Computed values

compound, space group, theory, remark, formation energy [eV per atom]
TaTiAlMo5, I4mm, LDA, doubtful: it includes the strain energy of another functional's geometry, -0.07
Re2GaC, P63/mmc, r2SCAN-L, doubtful: it includes the strain energy of another functional's geometry, 0.33